Simulation summary

At the DFT (PBEsol) level, lithium thiogallate (P-4m2) (keeping the LiInS2 lattice) shows a lowest zone-center optical phonon frequency (negative if imaginary) of 125.2 cm-1.

According to MACE-MPA-0 (machine-learned potential), cadmium orthosilicate (I4/mmm) (keeping the Sr2SiO4 lattice) has a lowest zone-center optical phonon frequency (negative if imaginary) of -67.07 cm-1.